compound & symmetry & system & method & remark & result \\
\hline
monoclinic ordered Hf$_{0.5}$Zr$_{0.5}$Ge$_2$SiO$_8$ & C2/m, no. 12 & - & GGA-PBEsol & - & mean atomic volume 9.8 Å³ per atom \\
thiospinel CoNi$_2$S$_4$ & Fd-3m, no. 227 & (100) biaxial strain, ε = -2% & LDA & - & mean atomic volume 13.5 Å³ per atom \\
orthorhombic RuWO$_5$ & Amm2, no. 38 & (100) biaxial strain, ε = -1.5% & PET-OMat-S (machine-learned potential) & - & energy difference ΔE with respect to the unstrained lattice 8.622 meV/atom; average in-plane normal stress (+ tensile, − compressive) -7.295 GPa \\
tetragonal LiGdOS & P4/nmm, no. 129 & (001) biaxial strain, ε = -1% & GGA-PBE & - & largest atomic spin magnetic moment 6.770 μB; energy difference ΔE with respect to the unstrained lattice 1.943 meV/atom; average in-plane normal stress (+ tensile, − compressive) -1.755 GPa \\
orthorhombic NbTi$_3$Si$_4$ & Pmmm, no. 47 & (001)-plane biaxial strain: +1.5%, cell clamped out of plane & GGA-PBEsol & - & mean NN distance 2.604 angstrom; minimum first-shell distance around Nb 2.639 angstrom; maximum distance from Nb to its first-shell neighbors 2.899 angstrom \\
hexagonal Hf$_4$AlN$_3$ & P6$_3$/mmc, no. 194 & (0001) biaxial strain, ε = -1% & PET-OMAD-S (machine-learned potential) & - & energy difference ΔE with respect to the unstrained lattice 2.842 meV/atom; average in-plane normal stress (+ tensile, − compressive) -3.471 GPa \\
tetragonal VNbO$_4$ & I-4m2, no. 119 & - & PET-OMat-S (machine-learned potential) & - & relative energy vs. the P21/c polymorph 10.95 meV/atom \\
rhombohedral Sb & R-3m, no. 166 & initial space group R-3m & LDA & doubtful & density of states within about 0.4 eV of the Fermi energy 0.170 states/eV per atom \\